DFT results

| crystal | symmetry | case | theory | remark | result |
|---|---|---|---|---|---|
| iridium monosilicide | Pnma, no. 62 | unsupported 0.83-nm-thick nanosheet with (101) faces, made, 12 atomic layers thick, terminated on each side by Ir 0.21 Å above the next Si plane before relaxation, current in the [010] direction at 300 K | r2SCAN meta-GGA | not checked against measurements; magnetic here, unlike the bulk, perhaps spuriously; functionals differ widely on its moments | ballistic conductance per width (Fermi level shifted by -0.2 eV) 6.33 G₀/nm; ballistic conductance per width (Fermi level shifted by -0.1 eV) 6.70 G₀/nm; ballistic conductance per width (Fermi level shifted by +0.1 eV) 7.39 G₀/nm; ballistic conductance per width (Fermi level shifted by +0.2 eV) 7.64 G₀/nm |
| Ru2Al3 | I4/mmm | free-standing 0.71 nm thick (001) film, 5 atomic layers, both faces Al-terminated and cut 1.26 Å above the next Ru layer, 300 K, current along [110] | r2SCAN meta-GGA | not checked against measurements | ballistic conductance per width (Fermi level shifted by -0.2 eV) 5.49 G₀/nm; ballistic conductance per width (Fermi level shifted by -0.1 eV) 4.88 G₀/nm; ballistic conductance per width (Fermi level shifted by +0.1 eV) 4.05 G₀/nm; ballistic conductance per width (Fermi level shifted by +0.2 eV) 3.83 G₀/nm |
| Al3Ir | P63/mmc, no. 194 | unsupported 0.64-nm-thick nanosheet with (11-20) faces, made, 3 atomic layers thick, [1-100] transport direction, T = 300 K | RPBE on rescaled r²SCAN geometries | not checked against measurements | ballistic conductance per width (Fermi level shifted by -0.2 eV) 4.14 G₀/nm; ballistic conductance per width (Fermi level shifted by -0.1 eV) 4.56 G₀/nm; ballistic conductance per width (Fermi level shifted by +0.1 eV) 4.11 G₀/nm; ballistic conductance per width (Fermi level shifted by +0.2 eV) 3.87 G₀/nm |
| Pt2Al3 | P-3m1, no. 164 | unsupported 0.42-nm-thick nanosheet with (01-12) faces, made, 6 atomic layers thick, [2-1-10] transport direction, T = 300 K | r2SCAN meta-GGA | not checked against measurements | ballistic conductance per width 4.26 G₀/nm; ballistic conductance per cross-sectional area 0.781 ×10¹⁵ S/m²; ratio to the bulk's ballistic conductance per area 1.61; ratio to the bulk's conductivity (at the same constant relaxation time) 1.17 |
| TaP | I41md | free-standing 3.04 nm thick (112) film, 28 atomic layers, unlike faces with the top one Ta-terminated, 300 K, current along [1-10] | r2SCAN meta-GGA | not checked against measurements; magnetic here, unlike the bulk, perhaps spuriously; functionals differ widely on its moments | ballistic conductance per width 3.84 G₀/nm; ballistic conductance per cross-sectional area 0.0978 ×10¹⁵ S/m²; ratio to the bulk's ballistic conductance per area 1.81; ratio to the bulk's conductivity (at the same constant relaxation time) 0.605; share of the ballistic conductance in the majority spin channel 46 % |
| molybdenum disilicide | I4/mmm, no. 139 | unsupported 2.94-nm-thick nanosheet with (110) faces, made, slab of 13 atomic layers, ordered O adlayer (5.6 atoms/nm²) on the top surface, 300 K, transport along [1-10] | RPBE on rescaled r²SCAN geometries | not checked against measurements | ballistic conductance per width 7.15 G₀/nm; ballistic conductance per cross-sectional area 0.186 ×10¹⁵ S/m²; ratio to the bulk's ballistic conductance per area 1.61; ratio to the bulk's conductivity (at the same constant relaxation time) 1.03; ratio to the clean film's ballistic conductance (along the same crystal direction) 0.856 |
| tantalum disilicide | P6222, no. 180 | unsupported 1.09-nm-thick nanosheet with (0001) faces, made, 5 atomic layers thick, [11-20] transport direction, T = 300 K | RPBE on rescaled r²SCAN geometries | not checked against measurements | ballistic conductance per width 9.49 G₀/nm; ballistic conductance per cross-sectional area 0.666 ×10¹⁵ S/m²; ratio to the bulk's ballistic conductance per area 1.80; ratio to the bulk's conductivity (at the same constant relaxation time) 1.49 |
| Rh | Fm-3m | free-standing 1.21 nm thick (110) film, 9 atomic layers, with 9.8 H atoms/nm² adsorbed in an ordered layer on the top face, 300 K, current along [001] | PBEsol on rescaled r²SCAN geometries | not checked against measurements; functionals differ widely on its moments | ballistic conductance per width 21.2 G₀/nm; ballistic conductance per cross-sectional area 1.36 ×10¹⁵ S/m²; ratio to the bulk's ballistic conductance per area 0.570; ratio to the bulk's conductivity (at the same constant relaxation time) 0.314; ratio to the clean film's ballistic conductance (along the same crystal direction) 0.843 |
| Os | P63/mmc | free-standing 0.65 nm thick (0001) film, 3 atomic layers, with 7.7 N atoms/nm² adsorbed in an ordered layer on the top face, 300 K, current along [1-100] | r2SCAN meta-GGA | not checked against measurements | ballistic conductance per width (Fermi level shifted by -0.2 eV) 9.21 G₀/nm; ballistic conductance per width (Fermi level shifted by -0.1 eV) 10.3 G₀/nm; ballistic conductance per width (Fermi level shifted by +0.1 eV) 10.4 G₀/nm; ballistic conductance per width (Fermi level shifted by +0.2 eV) 9.67 G₀/nm |
| tantalum nitride | Fm-3m, no. 225 | unsupported 2.92-nm-thick nanosheet with (111) faces, made, 23 atomic planes, both outermost planes Ta, [10-1] transport at 300 K | r2SCAN meta-GGA | not checked against measurements | ballistic conductance per width 35.4 G₀/nm; ballistic conductance per cross-sectional area 0.940 ×10¹⁵ S/m²; ratio to the bulk's ballistic conductance per area 0.571; ratio to the bulk's conductivity (at the same constant relaxation time) 0.396 |
| niobium disilicide | P6222, no. 180 | unsupported 1.13-nm-thick nanosheet with (10-11) faces, made, 29-layer slab, Si-terminated on both sides, outermost Si–Si interlayer spacing 0.67 Å before relaxation, transport along [11-2-3] at 300 K | PBEsol + non-self-consistent spin-orbit coupling on rescaled r²SCAN geometries | not checked against measurements; partly reconstructed from the ideal cut | ballistic conductance per width 3.63 G₀/nm; ballistic conductance per cross-sectional area 0.249 ×10¹⁵ S/m²; ratio to the bulk's ballistic conductance per area 0.660; ratio to the bulk's conductivity (at the same constant relaxation time) 0.317 |
| rhenium | P63/mmc, no. 194 | unsupported 1.05-nm-thick nanosheet with (10-11) faces, made, 10 atomic layers, both surfaces Re-terminated and cleaved 0.35 Å above the next layer, T = 300 K, transport along [11-2-3] | PBEsol on rescaled r²SCAN geometries | not checked against measurements | ballistic conductance per width (Fermi level shifted by -0.2 eV) 11.8 G₀/nm; ballistic conductance per width (Fermi level shifted by -0.1 eV) 10.7 G₀/nm; ballistic conductance per width (Fermi level shifted by +0.1 eV) 8.92 G₀/nm; ballistic conductance per width (Fermi level shifted by +0.2 eV) 11.3 G₀/nm |
| purple plague | Fm-3m, no. 225 | unsupported 2.9-nm-thick nanosheet with (100) faces, made, 19 atomic planes, both outermost planes Al, [001] transport at 300 K | r2SCAN meta-GGA | not checked against measurements | ballistic conductance per width (Fermi level shifted by -0.2 eV) 27.8 G₀/nm; ballistic conductance per width (Fermi level shifted by -0.1 eV) 27.5 G₀/nm; ballistic conductance per width (Fermi level shifted by +0.1 eV) 27.5 G₀/nm; ballistic conductance per width (Fermi level shifted by +0.2 eV) 24.7 G₀/nm |
| Ni2Al3 | P-3m1, no. 164 | unsupported 0.8-nm-thick nanosheet with (11-20) faces, made, 4 atomic layers thick, [1-100] transport direction, T = 300 K | r2SCAN meta-GGA | not checked against measurements | ballistic conductance per width 7.09 G₀/nm; ballistic conductance per cross-sectional area 0.687 ×10¹⁵ S/m²; ratio to the bulk's ballistic conductance per area 1.19; ratio to the bulk's conductivity (at the same constant relaxation time) 0.794 |
| OsAl | Pm-3m, no. 221 | unsupported 2.97-nm-thick nanosheet with (110) faces, made, 14 atomic layers thick, [001] transport direction, T = 300 K | RPBE on rescaled r²SCAN geometries | not checked against measurements | ballistic conductance per width (Fermi level shifted by -0.2 eV) 44.9 G₀/nm; ballistic conductance per width (Fermi level shifted by -0.1 eV) 44.3 G₀/nm; ballistic conductance per width (Fermi level shifted by +0.1 eV) 42.7 G₀/nm; ballistic conductance per width (Fermi level shifted by +0.2 eV) 38.1 G₀/nm |
| osmium monosilicide | Pm-3m, no. 221 | unsupported 0.42-nm-thick nanosheet with (110) faces, made, 2 atomic layers thick, [1-10] transport direction, T = 300 K | PBEsol + non-self-consistent spin-orbit coupling on rescaled r²SCAN geometries | not checked against measurements | ballistic conductance per width (Fermi level shifted by -0.2 eV) 4.92 G₀/nm; ballistic conductance per width (Fermi level shifted by -0.1 eV) 4.24 G₀/nm; ballistic conductance per width (Fermi level shifted by +0.1 eV) 5.42 G₀/nm; ballistic conductance per width (Fermi level shifted by +0.2 eV) 5.80 G₀/nm |
| NbP | I41md | free-standing 1.75 nm thick (112) film, 16 atomic layers, unlike faces with the top one Nb-terminated, 300 K, current along [1-10] | PBEsol + non-self-consistent spin-orbit coupling on rescaled r²SCAN geometries | not checked against measurements; functionals differ widely on its moments | ballistic conductance per width (Fermi level shifted by -0.2 eV) 3.81 G₀/nm; ballistic conductance per width (Fermi level shifted by -0.1 eV) 3.64 G₀/nm; ballistic conductance per width (Fermi level shifted by +0.1 eV) 3.79 G₀/nm; ballistic conductance per width (Fermi level shifted by +0.2 eV) 4.36 G₀/nm |
| CuAl2 | I4/mcm | free-standing 1.12 nm thick (101) film, 18 atomic layers, both faces Al-terminated and cut 0.34 Å above the next Cu layer, with 4.3 H atoms/nm² adsorbed in an ordered layer on the top face, 300 K, current along [1-1-1] | PBEsol on rescaled r²SCAN geometries | not checked against measurements | ballistic conductance per width (Fermi level shifted by -0.2 eV) 7.72 G₀/nm; ballistic conductance per width (Fermi level shifted by -0.1 eV) 7.91 G₀/nm; ballistic conductance per width (Fermi level shifted by +0.1 eV) 6.81 G₀/nm; ballistic conductance per width (Fermi level shifted by +0.2 eV) 7.24 G₀/nm |
| zirconium disilicide | Cmcm, no. 63 | unsupported 4.71-nm-thick nanosheet with (010) faces, made, 31 atomic layers thick, terminated on each side by Si 2.14 Å above the next Zr plane before relaxation, current in the [100] direction at 300 K | PBEsol + non-self-consistent spin-orbit coupling on rescaled r²SCAN geometries | not checked against measurements | ballistic conductance per width (Fermi level shifted by -0.2 eV) 19.1 G₀/nm; ballistic conductance per width (Fermi level shifted by -0.1 eV) 18.9 G₀/nm; ballistic conductance per width (Fermi level shifted by +0.1 eV) 20.6 G₀/nm; ballistic conductance per width (Fermi level shifted by +0.2 eV) 23.8 G₀/nm |
| molybdenum | Im-3m, no. 229 | unsupported 1.18-nm-thick nanosheet with (111) faces, made, slab of 13 atomic layers, ordered F adlayer (5.8 atoms/nm²) on the top surface, 300 K, transport along [1-21] | r2SCAN meta-GGA | not checked against measurements | ballistic conductance per width 6.63 G₀/nm; ballistic conductance per cross-sectional area 0.434 ×10¹⁵ S/m²; ratio to the bulk's ballistic conductance per area 0.364; ratio to the bulk's conductivity (at the same constant relaxation time) 0.123; ratio to the clean film's ballistic conductance (along the same crystal direction) 0.888 |
| Cu2Al3 | P-3m1 | free-standing 1.43 nm thick (11-20) film, 7 atomic layers, 300 K, current along [0001] | RPBE on rescaled r²SCAN geometries | not checked against measurements | ballistic conductance per width 9.37 G₀/nm; ballistic conductance per cross-sectional area 0.496 ×10¹⁵ S/m²; ratio to the bulk's ballistic conductance per area 0.809; ratio to the bulk's conductivity (at the same constant relaxation time) 0.670 |
| platinum | Fm-3m, no. 225 | unsupported 0.68-nm-thick nanosheet with (111) faces, made, slab of 3 atomic layers, ordered Cl adlayer (7.5 atoms/nm²) on the top surface, 300 K, transport along [1-21] | RPBE on rescaled PBEsol geometries | not checked against measurements; the adsorbed atoms are so close that they probably repel and overlap | ballistic conductance per width (Fermi level shifted by -0.2 eV) 13.3 G₀/nm; ballistic conductance per width (Fermi level shifted by -0.1 eV) 13.9 G₀/nm; ballistic conductance per width (Fermi level shifted by +0.1 eV) 12.2 G₀/nm; ballistic conductance per width (Fermi level shifted by +0.2 eV) 10.9 G₀/nm |
| NbAs | I41md | free-standing 1.81 nm thick (112) film, 16 atomic layers, unlike faces with the top one Nb-terminated, 300 K, current along [1-10] | r2SCAN meta-GGA | not checked against measurements; magnetic here, unlike the bulk, perhaps spuriously; functionals differ widely on its moments; another spin state competes; the density wasn't fully converged | ballistic conductance per width 2.43 G₀/nm; ballistic conductance per cross-sectional area 0.104 ×10¹⁵ S/m²; ratio to the bulk's ballistic conductance per area 1.85; ratio to the bulk's conductivity (at the same constant relaxation time) 0.501; share of the ballistic conductance in the majority spin channel 60 % |
| diplatinum silicide | I4/mmm, no. 139 | unsupported 0.33-nm-thick nanosheet with (101) faces, made, 3 atomic layers thick, terminated on each side by Pt 0.82 Å above the next Si plane before relaxation, current in the [010] direction at 300 K | PBEsol + non-self-consistent spin-orbit coupling on rescaled r²SCAN geometries | not checked against measurements | ballistic conductance per width 3.56 G₀/nm; ballistic conductance per cross-sectional area 0.842 ×10¹⁵ S/m²; ratio to the bulk's ballistic conductance per area 1.75; ratio to the bulk's conductivity (at the same constant relaxation time) 1.23 |
| titanium nitride | Fm-3m, no. 225 | unsupported 1.06-nm-thick nanosheet with (100) faces, made, slab of 5 atomic layers, ordered F adlayer (5.6 atoms/nm²) on the top surface, 300 K, transport along [001] | RPBE on rescaled r²SCAN geometries | not checked against measurements | ballistic conductance per width 13.6 G₀/nm; ballistic conductance per cross-sectional area 0.985 ×10¹⁵ S/m²; ratio to the bulk's ballistic conductance per area 0.897; ratio to the bulk's conductivity (at the same constant relaxation time) 0.784; ratio to the clean film's ballistic conductance (along the same crystal direction) 0.849 |